Calculated properties

Li2Cd2NSb (R3m) | PBE (remark: doubtful: it includes the strain energy of another functional's geometry) | E_f -0.02 eV atom⁻¹
half-Heusler TiPtGe (F-43m) | LDA | E_f -0.87 eV atom⁻¹
InBPAs (R3m) | PET-OMat-S (machine-learned potential) | E_f 0.12 eV atom⁻¹
LiRhAl2 (Fm-3m) | WC | E_f -0.70 eV atom⁻¹
Cd2Zn2S3Te (P3m1) | PET-OMat-S (machine-learned potential) | E_f -0.57 eV atom⁻¹
K5AgTe3 (P-62m) | PBEsol | E_f -0.76 eV atom⁻¹
Ca2TiPtO6 (C2/m) | PBEsol | E_f -2.45 eV atom⁻¹
Hg2Zn2S3Se (P3m1) | PBEsol | E_f -0.44 eV atom⁻¹
NiSi2 (I4/mmm) | r2SCAN | E_f 0.12 eV atom⁻¹ [observed: NiSi2 (Fm-3m): formation enthalpy = -87 kJ/mol]
Au2Si (P63/mmc) | PBEsol | E_f 0.16 eV atom⁻¹
wurtzite InN (P63mc) | PBE | E_f -0.05 eV atom⁻¹ [observed: formation enthalpy = -4.8 kcal/mol (298 K)]
BaCaPd4Sb4 (I4/mmm) | PET-OMAD-S (machine-learned potential) | E_f -0.62 eV atom⁻¹